Computed values

gaseous PbOF⁺, singlet, cation of: fluorooxolead
functional: ωB97X-D3(BJ)
remark: a ground state's spin is unsure
Pb-O distance: 2.103 Å
Pb-F distance: 2.361 Å
F-Pb-O angle: 38 degrees